First-principles data

| Formula | Space group | Theory | Result |
|---|---|---|---|
| Fr3Sb | P63/mmc | r²SCAN+rVV10 | Sb 5s PDOS at EF (states/eV/Sb atom) 0.00; Sb 5p PDOS at EF (states/eV/Sb atom) 0.24 |
| Ag1 Sb1 Se3 Sn1 | #11 | r²SCAN+rVV10 | energy above hull (E_hull) 73 meV/atom; cohesive energy 3.17 eV atom⁻¹; calculated density 6.26 g/cm^3; heat of formation with spin-orbit effects included -0.239 eV atom⁻¹ |
| Al2 Br8 V1 | #15 | r²SCAN+U+rVV10 | size of the V NMR quadrupolar coupling CQ 0.707 MHz; highest nuclear quadrupole resonance frequency of vanadium 0.151 MHz |
| Hf1 Nb2 Ta4 | #40 | DFT-r2SCAN | N(EF) with SOC 0.66 per eV per atom; cohesive energy including spin-orbit coupling 6.89 eV atom⁻¹ |
| Ge2 Mn3 | #166 | DFT-r2SCAN | ⟨V_Bader⟩(Mn) 11.9 Å^3; ⟨V_Bader⟩(Ge) 19.8 Å^3 |
| Mn1 Ti3 | #63 | DFT-r2SCAN | Ti 3d PDOS at EF (states/eV/Ti atom) 0.60; Mn 3d PDOS at EF (states/eV/Mn atom) 0.78 |
| Cl3 Li1 Mg1 | #12 | DFT-r2SCAN | effective electron mass at 4° to the [101] direction 0.41 m_0; electron effective mass along b 0.44 m_0; effective electron mass at 4° to the [10−1] direction 0.47 m_0 |
| Au1 Sr1 Te3 Y1 | #63 | r²SCAN + SOC | valence-band spin splitting Δv 0.00 meV; valence-band spin-splitting constant 0.00 eV Å; spin-splitting energy ΔE (CB) 0.00 meV; k-linear conduction-band spin-splitting coefficient 0.00 eV Å |